First-principles data

GaP, doped with 10^18.1 cm⁻³ C, grown at 1000 °C with anion share 0 and 10^−2 bar of hydrogen, annealed at 500 °C by VASP (PBEsol) -> log₁₀ of the hole density in cm⁻³ 18.01, acceptor ionization energy 0.0392 eV, dopant supersaturation 0.394 eV